DFT results

r²SCAN run on SrPdBi2 [P21/m], non-spin-polarized finished: average volume per atom = 28.8 Å^3/atom
r2SCAN+U run on NiV2O5 [P-1] (remark: the magnetic order is undecided) finished: net spin moment = 0.25 μB per atom
r²SCAN run on Co2CuGe3 [P21/c] finished: net spin moment = 0.13 μB per atom
r2SCAN+rVV10 run on Sn3SiO5 [Pbcm] finished: density ρ = 5.65 g/cm3, E_compound − E_competing phases = 52 meV atom⁻¹, cohesion energy = 5.22 eV per atom